DFT results

* Mo2Cr3C2 [C2/m]: r2SCAN density of states within about 0.4 eV of the Fermi level 0.667 states/eV per atom, shear modulus (Hill average) 153.4 GPa, Young's modulus (Hill average) 396.7 GPa, Poisson's ratio (Hill average) 0.293, longitudinal speed of sound in a polycrystal 7.873 km/s, transverse speed of sound in a polycrystal 4.260 km/s
* Pt2Al3 [P-3m1], Sn_{Al} (11-fold site), 1 in 27: r²SCAN+rVV10 density of states within about 0.4 eV of the Fermi level 0.170 states/eV per atom
* TaPtTe5 [Cmcm], Te_{Pt}⁰, 42-atom cell: r²SCAN+D3(BJ) (remark: doubtful) density of states within about 0.4 eV of the Fermi level 0.312 states/eV per atom
* Pt2NiGe4 [R-3m], V_{Pt}⁰, 28-atom cell: HSE06 density of states within about 0.4 eV of the Fermi level 0.296 states/eV per atom
* Si3CGe2 [Cm], V_{Si}⁰ (site 3 of 3), 36-atom cell: HSE03 density of states within about 0.4 eV of the Fermi level 0.144 states/eV per atom
* Ag2ZnAsS4 [I-4], Ge substituting for As, 1 in 4: r²SCAN-L (remark: doubtful: the cells may differ in a second way, such as a distortion that only some of them made, so their differences needn't come from the stated change) density of states within about 0.4 eV of the Fermi level 0.181 states/eV per atom
* L12 MnPt3 [Pm-3m]: HISS density of states within about 0.4 eV of the Fermi level 0.373 states/eV per atom, spin polarisation near the Fermi level 9.16 %, largest spin moment on one atom 4.395 μB [observed: ordered moment 3.6 μB (Cu3Au type, for Mn, 77 K, atomically ordered)]
* CaMg5Sc4 [P4/mmm], neutral Ca-on-Mg antisite (site 3 of 3), 40-atom cell: r²SCAN+D3(BJ)-ATM density of states within about 0.4 eV of the Fermi level 0.971 states/eV per atom
* BaMg11Zn [P-1], V_{Mg}⁰ (next to 2 Ba, 9 Mg and 1 Zn), 26-atom cell: HSE06 density of states within about 0.4 eV of the Fermi level 0.421 states/eV per atom
* Hf2NiSi2 [P4/mbm], neutral Ni-on-Si antisite, 30-atom cell: r2SCAN density of states within about 0.4 eV of the Fermi level 0.377 states/eV per atom
* spinel Mg2VO4, As_{O}, 1 in 16: HSE06 density of states within about 0.4 eV of the Fermi level 0.002 states/eV per atom, net spin moment of the cell 3 μB, largest spin moment on one atom 0.851 μB
* CuAl7 [P4/mmm], Co_{Cu}, 1 in 4: HSE06 density of states within about 0.4 eV of the Fermi level 0.314 states/eV per atom